Simulation summary

compound  space group  system  functional  remark  result
SrCuP  F-43m  -  PBEsol  -  CBM effective mass 0.08 m_0
Zn2PtBaSi  I4mm  on the lattice of BaPtZn2Ge  MS0  -  density of states within about 0.2 eV of the Fermi energy 0.390 states/eV per atom
Pt5Mg  P4/mmm  -  HSE12  without LO-TO splitting  highest phonon wavenumber at q = 0 (without LO–TO splitting) 308 cm^-1
AgInSnTe3Se  P1  -  PBEsol  -  min. optical phonon freq. at Γ (imag. as negative) 41.21 cm^-1
La2YGa  P4/mmm  on the lattice of La2YSn  SCAN+rVV10  -  average vF 3.051 10⁵ m/s
Ba4As  Pm-3m  -  WC  -  V/N 51 Å^3/atom
K2RbAgOI2  I4mm  -  N12  -  min. optical phonon freq. at Γ (imag. as negative) 10.79 cm^-1; orientationally averaged electronic relative permittivity εr,∞ 3.149; direction-averaged n(0) 1.775; Δn (ne − no) 0.115
monoclinic tungsten trioxide  P21/c  -1% uniaxial strain along [100]  HSE06  without LO-TO splitting  highest phonon wavenumber at q = 0 (without LO–TO splitting) 1113 cm^-1
SnGeC  P3m1  -  r2SCAN  -  theoretical band gap 0.0 eV
AlIn4P4As  Imm2  -  HSE06  -  enthalpy of formation -0.4 eV/atom
Ga2In2Cd4SrBa  Amm2  -  PBEsol  -  bulk elastic modulus 48 GPa
AlZnNO  Pmc21  -  AM05  -  theoretical band gap 2.0 eV
K4Na2PBi  P-6m2  -  HISS  -  CBM effective mass 0.14 m_0
SnAgSb  F-43m  +2.25% uniaxial strain along [001]  PET-OMat-S+D3(BJ) (machine-learned potential)  -  min. optical phonon freq. at Γ (imag. as negative) 62.65 cm^-1
Ag2SiS3  Cc  -3% uniaxial strain along [010]  r2SCAN  without LO-TO splitting  highest phonon wavenumber at q = 0 (without LO–TO splitting) 580 cm^-1
AgYCaS3  C2/m  -  SevenNet-l3i5 (machine-learned potential)  without LO-TO splitting  highest phonon wavenumber at q = 0 (without LO–TO splitting) 292 cm^-1